Calculated properties

- BaPdO3 (space group P63/mmc): r²SCAN+rVV10 me* 1.02 m0
- Ga2AlP2Sb (space group Imm2): BEEF-vdW me* 0.09 m0
- sodium lithium magnesium telluride NaLiMgTe2 (space group I-4m2): DFT (PBEsol) me* 0.18 m0
- CdIn2SnO6 (space group R3): r2SCAN meta-GGA me* 0.19 m0